First-principles data

[LDA] SnO2 (Fd-3m): calculated density = 3.008 g/cm^3, average distance from each atom to its closest neighbor = 1.890 angstrom, lattice constant a = 8.731 angstrom, Sn-site bond length averaged over the 4 nearest neighbours = 1.890 angstrom [expt.: SnO2 (cassiterite, P42/mnm): density 6.9 g/cm³ (specific gravity)]
[PBEsol] TiC (P63/mmc): calculated density = 4.206 g/cm^3, average distance from each atom to its closest neighbor = 2.069 angstrom, lattice constant a = 3.583 angstrom, c = 4.253 angstrom, Ti-site bond length averaged over the 4 nearest neighbours = 2.083 angstrom [expt.: a = 3.06 Å (hexagonal martensite, deformation-induced martensite); TiC (Fm-3m): density 4.91 g/cm³ (293 K)]
[PBEsol] W4AlS8 (F-43m): calculated density = 7.495 g/cm^3, average distance from each atom to its closest neighbor = 2.320 angstrom, lattice constant a = 9.665 angstrom, W-site bond length averaged over the 9 nearest neighbours = 2.576 angstrom
[PBEsol] KIn2Cl3 (Immm): calculated density = 3.374 g/cm^3, average distance from each atom to its closest neighbor = 3.113 angstrom, lattice constant a = 4.422 angstrom, lattice constant b = 6.245 angstrom, c = 13.37 angstrom, In-site bond length averaged over the 6 nearest neighbours = 3.146 angstrom
[PBE+D3(BJ)] TiWS3Se (P3m1): calculated density = 6.105 g/cm^3, average distance from each atom to its closest neighbor = 2.431 angstrom, lattice constant a = 3.246 angstrom, c = 12.13 angstrom, W-site bond length averaged over the 6 nearest neighbours = 2.427 angstrom
[PBEsol] Ba2MnMoO6 (Fm-3m), +1.5% biaxial strain in the (001) plane: calculated density = 6.651 g/cm^3, average distance from each atom to its closest neighbor = 2.132 angstrom, smallest first-neighbour distance of manganese = 1.968 angstrom, longest Mn–neighbour distance in the first coordination sphere = 2.117 angstrom, out-of-plane strain ε_⊥ for the (001) orientation = -2.084 %
[PBE] ScY (R-3m): calculated density = 3.921 g/cm^3, average distance from each atom to its closest neighbor = 3.403 angstrom, lattice constant a = 3.442 angstrom, c = 16.57 angstrom, Sc-site bond length averaged over the 12 nearest neighbours = 3.422 angstrom
[PBEsol] CuGaTe2 (P4/mmm): calculated density = 7.366 g/cm^3, average distance from each atom to its closest neighbor = 2.770 angstrom, lattice constant a = 3.976 angstrom, c = 5.539 angstrom, Te-site bond length averaged over the 6 nearest neighbours = 2.798 angstrom [expt.: CuGaTe2 (chalcopyrite, I-42d): density 5.99 g/cm³]
[PBEsol] BaSrHfTiO6 (F-43m), -2.4% biaxial strain in the (001) plane: calculated density = 7.133 g/cm^3, average distance from each atom to its closest neighbor = 2.118 angstrom, smallest first-neighbour distance of strontium = 2.788 angstrom, longest Sr–neighbour distance in the first coordination sphere = 2.844 angstrom, out-of-plane strain ε_⊥ for the (001) orientation = 1.455 %
[PBE] CdCoO2 (P4/mmm) (remark: not the ground state): calculated density = 7.093 g/cm^3, average distance from each atom to its closest neighbor = 2.253 angstrom, lattice constant a = 3.187 angstrom, c = 4.688 angstrom, Co-site bond length averaged over the 6 nearest neighbours = 2.283 angstrom
[LDA] SnGe6C (P3m1): calculated density = 5.639 g/cm^3, average distance from each atom to its closest neighbor = 2.289 angstrom, lattice constant a = 3.867 angstrom, c = 12.88 angstrom, C-site bond length averaged over the 4 nearest neighbours = 2.212 angstrom
[PBE] Ca3P2As4I4 (P3m1): calculated density = 3.529 g/cm^3, average distance from each atom to its closest neighbor = 2.601 angstrom, lattice constant a = 6.956 angstrom, c = 11.11 angstrom, d_avg (Ca site to first-shell neighbours) = 3.387 angstrom
[rev-vdW-DF2] HfSiCSn (Pmm2): calculated density = 7.670 g/cm^3, average distance from each atom to its closest neighbor = 2.176 angstrom, lattice constant a = 3.046 angstrom, lattice constant b = 3.221 angstrom, c = 7.441 angstrom, Hf-site bond length averaged over the 6 nearest neighbours = 2.954 angstrom
[PBE] V2C (P-3m1): calculated density = 5.789 g/cm^3, average distance from each atom to its closest neighbor = 2.022 angstrom, lattice constant a = 2.888 angstrom, c = 4.523 angstrom, V-site bond length averaged over the 3 nearest neighbours = 2.022 angstrom [expt.: density 5.75 g/cm³ (Mo2C type, x-ray), a = 2.906, c = 4.597 Å (Mo2C type, pseudohexagonal)]
[PBEsol] NiCoAl2 (P4/mmm): calculated density = 6.195 g/cm^3, average distance from each atom to its closest neighbor = 2.457 angstrom, lattice constant a = 2.828 angstrom, c = 5.752 angstrom, Ni-site bond length averaged over the 8 nearest neighbours = 2.475 angstrom
[PBEsol] Co3Pd4Sn4 (P3m1): calculated density = 10.31 g/cm^3, average distance from each atom to its closest neighbor = 2.579 angstrom, lattice constant a = 4.316 angstrom, c = 10.75 angstrom, d_avg (Pd site to first-shell neighbours) = 2.813 angstrom
[PBEsol] MgLa6Ga (P4/mmm): calculated density = 6.436 g/cm^3, average distance from each atom to its closest neighbor = 3.430 angstrom, lattice constant a = 4.929 angstrom, c = 9.848 angstrom, Ga-site bond length averaged over the 12 nearest neighbours = 3.436 angstrom
[PBEsol] Ge2ZrSnO6 (I4mm): calculated density = 5.549 g/cm^3, average distance from each atom to its closest neighbor = 2.055 angstrom, lattice constant a = 5.696 angstrom, c = 8.323 angstrom, Ge-site bond length averaged over the 4 nearest neighbours = 2.305 angstrom
[PBEsol] ordered Ta0.5Nb0.5C (P-6m2): calculated density = 9.572 g/cm^3, average distance from each atom to its closest neighbor = 2.133 angstrom, lattice constant a = 3.694 angstrom, c = 4.373 angstrom, C-site bond length averaged over the 4 nearest neighbours = 2.146 angstrom
[PBEsol] Cr3RuCN3 (P3m1): calculated density = 7.724 g/cm^3, average distance from each atom to its closest neighbor = 1.985 angstrom, lattice constant a = 2.711 angstrom, c = 10.51 angstrom, Cr-site bond length averaged over the 6 nearest neighbours = 2.003 angstrom
[PBE] zinc-blende AlN, -1% axial strain in the [001] direction: calculated density = 3.203 g/cm^3, average distance from each atom to its closest neighbor = 1.904 angstrom, smallest first-neighbour distance of aluminum = 1.904 angstrom, longest Al–neighbour distance in the first coordination sphere = 1.904 angstrom, average transverse strain = 0.352 % [expt.: unstrained AlN (wurtzite, P63mc): density 3.3 g/cm³ (298 K)]
[PBEsol] CoPdSi2Ge2 (R-3m): calculated density = 6.753 g/cm^3, average distance from each atom to its closest neighbor = 2.366 angstrom, lattice constant a = 3.885 angstrom, c = 20.70 angstrom, Pd-site bond length averaged over the 8 nearest neighbours = 2.563 angstrom
[LDA] SnTe2 (Fd-3m), (001) biaxial strain, ε = +3%: calculated density = 6.844 g/cm^3, average distance from each atom to its closest neighbor = 2.945 angstrom, smallest first-neighbour distance of tellurium = 2.945 angstrom, longest Te–neighbour distance in the first coordination sphere = 2.969 angstrom, out-of-plane strain ε_⊥ for the (001) orientation = -3.605 %
[PBE] ScGaZnO4 (R3m): calculated density = 4.946 g/cm^3, average distance from each atom to its closest neighbor = 1.990 angstrom, lattice constant a = 3.313 angstrom, c = 25.87 angstrom, Sc-site bond length averaged over the 6 nearest neighbours = 2.161 angstrom
[PBEsol] ScPb2TaO6 (P4/mmm): calculated density = 9.197 g/cm^3, average distance from each atom to its closest neighbor = 2.137 angstrom, lattice constant a = 4.038 angstrom, c = 8.155 angstrom, Ta-site bond length averaged over the 6 nearest neighbours = 2.000 angstrom
[PBE] fluorite-type PtAl2 (Fm-3m), (001) biaxial strain, ε = +2%: calculated density = 7.751 g/cm^3, average distance from each atom to its closest neighbor = 2.589 angstrom, smallest first-neighbour distance of aluminum = 2.589 angstrom, longest Al–neighbour distance in the first coordination sphere = 2.589 angstrom, out-of-plane strain ε_⊥ for the (001) orientation = -2.365 % [expt.: unstrained PtAl2 (Fm-3m): density 7.963 g/cm³ (X-ray)]
[PBE] LaSc6AlN8 (Pmm2): calculated density = 4.681 g/cm^3, average distance from each atom to its closest neighbor = 2.198 angstrom, lattice constant a = 3.220 angstrom, lattice constant b = 4.563 angstrom, c = 13.22 angstrom, La-site bond length averaged over the 6 nearest neighbours = 2.473 angstrom
[PBEsol] ordered NiGe0.5Si0.5 (P21/m): calculated density = 7.257 g/cm^3, average distance from each atom to its closest neighbor = 2.292 angstrom, lattice constant a = 5.219 angstrom, lattice constant b = 3.385 angstrom, c = 5.650 angstrom, lattice angle β of the conventional cell = 90.09 °
[rev-vdW-DF2] Pb2Si3C3Sn2 (R3m): calculated density = 7.021 g/cm^3, average distance from each atom to its closest neighbor = 2.273 angstrom, lattice constant a = 3.247 angstrom, c = 60.02 angstrom, d_avg (Pb site to first-shell neighbours) = 3.125 angstrom
[r2SCAN] TiIr4Al (F-43m): calculated density = 14.76 g/cm^3, average distance from each atom to its closest neighbor = 2.702 angstrom, lattice constant a = 7.241 angstrom, Ir-site bond length averaged over the 6 nearest neighbours = 2.560 angstrom
[PBEsol] face-centered cubic Ti: calculated density = 4.762 g/cm^3, average distance from each atom to its closest neighbor = 2.869 angstrom, lattice constant a = 4.057 angstrom, min. NN distance for Ti = 2.869 angstrom [expt.: Ti (fcc, Fm-3m): a = 4.116 Å (film, nanostructure, nanocrystalline, ECR plasma sputtered on NaCl, X-ray and electron diffraction); Ti (phase not stated): density 4.51 g/cm³ (one of several solid forms)]
[r2SCAN] SnSi2 (P6/mmm): calculated density = 4.779 g/cm^3, average distance from each atom to its closest neighbor = 2.634 angstrom, lattice constant a = 4.112 angstrom, min. NN distance for Sn = 3.153 angstrom